compound & case & method & remark & shortest Ti–N bond [Å] & maximum Ti–N bond length [Å] & bond length between surface Ti and adsorbate Cl [Å] & bond length between surface Ti and adsorbate W [Å] \\
\hline
bare TiN (100) substrate & surface Ti atom (bonded to 5 N, and to Cl and W of the adsorbate; level with the adsorbate-free surface's top heavy atom) beside reacted WCl6 (split into Cl4W (on N and Ti) and 2 × Cl (on Ti)), coverage 0.86 per nm² & r2SCAN+rVV10 & other products may be lower & 2.11 & 2.18 & 2.46 & 2.70 \\